PBEsol predicts that NaLi$_{3}$C$_{4}$N$_{4}$ in Pm has a mean nearest-neighbour (NN) distance of lithium for a coordination number of 4 of 2.122 Å and a mean nearest-neighbour (NN) distance of sodium for a coordination number of 4 of 2.422 Å. PBEsol gives NaLiCaBr4 in Cm a mean nearest-neighbour (NN) distance of lithium for a coordination number of 4 of 2.661 Å and a mean nearest-neighbour (NN) distance of sodium for a coordination number of 4 of 2.833 Å. HSE06 predicts that LiAuHg$_{4}$In$_{2}$S$_{8}$ in Pm has a mean nearest-neighbour (NN) distance of lithium for a coordination number of 4 of 2.472 Å and a mean nearest-neighbour (NN) distance of gold for a coordination number of 4 of 2.719 Å. HSE06 gives Li5RuO4 in C2/m a mean nearest-neighbour (NN) distance of lithium for a coordination number of 4 of 1.972 Å. PBEsol gives LiSbO$_{2}$ in P2$_{1}$/m a mean nearest-neighbour (NN) distance of lithium for a coordination number of 4 of 2.009 Å.